Computed values

Within r2SCAN, Cu9Hf amorphous alloy (remark: a learned potential made the glass; some cells are partly ordered; this method failed its lab check) is found to have a κ_total at 300 K of 9.08 W/(m K), an electronic contribution to the thermal conductivity at 300 K of 8.35 W/(m K) and a κ_lat at T = 300 K of 0.74 W/(m K).